Relaxed structures from a DFT study of La on Si's site in SiC (P63mc)

They can include metastable forms and reference structures, such as a clean host or a free molecule. Learned potentials proposed many of the starting structures, and made any amorphous part.

A periodic cell (C48LaSi47, charge +1), relaxed in HSE06 with forces of up to 0.16 eV/Å left:
96
Lattice="0 0 10.0772 9.2335 5.3309 0 0 10.6619 0" pbc="T T T"
La 9.203 15.813 0.006
C 1.541 2.68 1.88
C 4.617 2.676 1.871
C 0.002 5.341 1.87
C 3.079 5.341 1.876
C 6.157 5.343 1.877
C 1.537 8.014 1.872
C 4.619 8.006 1.87
C 7.695 8.013 1.879
C 3.079 10.673 1.878
C 6.156 10.672 1.877
C 7.701 13.343 1.873
C 0.001 0.036 2.345
Si 3.078 1.79 2.514
Si 4.609 4.447 2.507
Si 1.542 4.459 2.508
Si 0.001 7.108 2.508
Si 3.094 7.108 2.506
Si 6.156 7.123 2.514
Si 4.624 9.779 2.508
Si 7.691 9.792 2.507
Si 6.139 12.439 2.506
Si 0 1.872 2.594
Si 7.627 4.427 2.601
Si 1.606 9.76 2.596
C 3.077 1.782 4.407
C 4.613 4.443 4.394
C 1.539 4.455 4.395
C 0.001 7.113 4.396
C 3.09 7.106 4.387
C 6.157 7.114 4.406
C 4.62 9.773 4.394
C 7.695 9.787 4.394
C 6.145 12.437 4.387
C 0 1.807 4.48
C 7.673 4.434 4.472
C 1.558 9.766 4.472
Si 1.554 2.692 5.044
Si 4.616 2.67 5.027
Si 0.001 5.333 5.024
Si 3.081 5.332 5.02
Si 6.128 5.341 5.041
Si 1.559 7.971 5.02
Si 4.619 8.001 5.028
Si 7.681 8.025 5.042
Si 3.105 10.671 5.042
Si 6.154 10.663 5.02
Si 7.677 13.301 5.02
Si -0.001 0.004 5.075
C 1.548 2.689 6.91
C 4.62 2.668 6.914
C 0.001 5.331 6.912
C 3.082 5.328 6.902
C 6.131 5.332 6.908
C 1.569 7.966 6.883
C 4.616 7.998 6.915
C 7.687 8.023 6.907
C 3.102 10.662 6.91
C 6.152 10.662 6.902
C 7.668 13.296 6.883
C 9.231 15.977 7.017
Si 0.003 8.785 7.441
Si 1.603 0.928 7.546
Si 0.002 3.554 7.543
Si 6.157 3.559 7.53
Si 1.55 6.196 7.535
Si 4.602 6.226 7.549
Si 7.628 6.265 7.538
Si 3.082 8.89 7.532
Si 6.146 8.898 7.55
Si 7.687 11.526 7.535
Si 4.632 11.558 7.55
Si 3.091 3.563 7.55
C 0.011 8.335 9.252
C 1.787 1.045 9.358
C 0.002 3.547 9.439
C 3.121 3.594 9.443
C 6.186 3.578 9.433
C 1.559 6.152 9.433
C 4.559 6.241 9.442
C 7.424 6.401 9.35
C 3.062 8.905 9.433
C 6.115 8.935 9.442
C 7.679 11.48 9.433
C 4.671 11.577 9.443
Si 1.583 2.708 10.052
Si 4.625 2.681 10.061
Si 0.001 5.308 10.061
Si 3.089 5.324 10.071
Si 6.087 5.375 10.052
Si 1.622 7.887 10.066
Si 4.61 8.012 10.059
Si 7.649 8.055 10.052
Si 3.137 10.705 10.051
Si 6.143 10.659 10.071
Si 7.621 13.213 10.066

A periodic cell (C48LaSi47, charge +1), relaxed in DD-RSH-CAM with forces of up to 0.16 eV/Å left:
96
Lattice="0 0 10.0772 9.2335 5.3309 0 0 10.6619 0" pbc="T T T"
La 9.207 15.821 0.013
C 1.54 2.677 1.879
C 4.617 2.675 1.872
C 0.002 5.34 1.871
C 3.078 5.34 1.877
C 6.158 5.342 1.876
C 1.536 8.014 1.873
C 4.619 8.005 1.871
C 7.695 8.009 1.878
C 3.078 10.672 1.877
C 6.156 10.671 1.877
C 7.701 13.343 1.873
C 0.001 0.033 2.353
Si 3.078 1.789 2.515
Si 4.608 4.447 2.507
Si 1.542 4.458 2.508
Si 0.001 7.107 2.509
Si 3.092 7.107 2.506
Si 6.155 7.121 2.516
Si 4.624 9.778 2.508
Si 7.691 9.791 2.507
Si 6.141 12.438 2.507
Si 0 1.871 2.596
Si 7.627 4.425 2.6
Si 1.605 9.758 2.599
C 3.077 1.781 4.407
C 4.613 4.442 4.394
C 1.539 4.454 4.396
C 0.001 7.113 4.397
C 3.089 7.106 4.388
C 6.157 7.113 4.407
C 4.621 9.773 4.394
C 7.694 9.787 4.394
C 6.146 12.437 4.388
C -0.001 1.811 4.481
C 7.67 4.433 4.472
C 1.561 9.765 4.473
Si 1.555 2.692 5.044
Si 4.616 2.669 5.026
Si 0.001 5.334 5.023
Si 3.081 5.332 5.019
Si 6.128 5.34 5.042
Si 1.559 7.971 5.022
Si 4.619 8.001 5.027
Si 7.68 8.025 5.043
Si 3.106 10.67 5.042
Si 6.154 10.663 5.02
Si 7.677 13.302 5.022
Si -0.001 0.005 5.067
C 1.548 2.689 6.91
C 4.619 2.667 6.914
C 0 5.33 6.911
C 3.083 5.327 6.902
C 6.131 5.331 6.907
C 1.569 7.965 6.885
C 4.617 7.998 6.915
C 7.686 8.024 6.907
C 3.102 10.662 6.909
C 6.151 10.663 6.902
C 7.668 13.296 6.885
C 9.231 15.979 7.01
Si 0.003 8.788 7.441
Si 1.603 0.927 7.542
Si 0.002 3.554 7.541
Si 6.156 3.558 7.53
Si 1.55 6.195 7.534
Si 4.603 6.225 7.549
Si 7.628 6.264 7.536
Si 3.083 8.889 7.532
Si 7.688 11.526 7.535
Si 3.091 3.562 7.551
Si 6.145 8.898 7.55
Si 4.631 11.558 7.551
C 7.418 6.403 9.344
C 0.01 8.343 9.254
C 1.793 1.048 9.352
C 0.002 3.545 9.438
C 3.121 3.597 9.444
C 6.183 3.577 9.432
C 1.558 6.152 9.432
C 4.56 6.243 9.443
C 3.063 8.905 9.432
C 6.115 8.938 9.442
C 7.682 11.481 9.433
C 4.671 11.577 9.445
Si 6.088 5.374 10.05
Si 3.138 10.705 10.05
Si 1.585 2.709 10.051
Si 4.624 2.681 10.061
Si 0.002 5.308 10.062
Si 3.09 5.328 10.072
Si 1.621 7.889 10.066
Si 4.611 8.014 10.06
Si 7.647 8.055 10.05
Si 6.145 10.662 10.072
Si 7.622 13.217 10.066
